| Compound | Symmetry | Case | Theory | Remark | Result |
|---|---|---|---|---|---|
| monoclinic HfO2 | P2_1/c | copper-magnesium pair (Cu_i–Mg_Hf), charge 0, spin 1/2, about C1 symmetry, nucleus: O with 1 Cu at 1.95 Å and 3 Hf at 2.14 to 2.22 Å, 1.95 Å from the atom with the most spin | DD-PBE0 on HSE06 geometries | - | ¹⁷O Fermi contact term -39.8 MHz; anisotropic ¹⁷O hyperfine coupling constant b (A∥ = a + 2b) -15.2 MHz; e²qQ/h for ¹⁷O -3.05 MHz; N↑ − N↓ in the atom's Voronoi cell 0.083 electrons |
| corundum (Al2O3) | - | oxygen-lanthanum pair (O_i–La_Al), charge +2, spin 1, about C1 symmetry, nucleus: O with 4 Al at 1.86 to 2.02 Å, 4.81 Å from the atom with the most spin | r2SCAN on HSE06 geometries | in a test radical the isotropic part was over 25% off the all-electron value | ¹⁷O Fermi contact term -12.4 MHz; anisotropic ¹⁷O hyperfine coupling constant b (A∥ = a + 2b) -9.99 MHz |